DFT results

At the DFT (r2SCAN) level, YAg5Al7 intermetallic (No. 44) shows a reflectivity (450 nm) of 65 %, a reflectivity (550 nm) of 62 %, a reflectivity (633 nm) of 63 % and a reflectivity (650 nm) of 62 %.